Calculated properties

1. Ag3 In1 Te4 Tl2 [Pmn2<sub>1</sub>, orthorhombic]: r2SCAN+rVV10 formation energy -0.26 eV/atom
2. N1 Nb1 V1 [P4/nmm, tetragonal], nonmagnetic calculation: DFT (r2SCAN) formation energy -1.00 eV/atom
3. O3 Yb2 [R-3c, rhombohedral]: r2SCAN+rVV10 formation energy -3.48 eV/atom [observed: O3 Yb2 (body-centred cubic, Ia-3): formation enthalpy -433.7 kcal/mol, or -3.761 eV/atom (298 K)]
4. Ni3 Rb1 Te3 [Fmmm, orthorhombic]: r2SCAN+rVV10 formation energy -0.38 eV/atom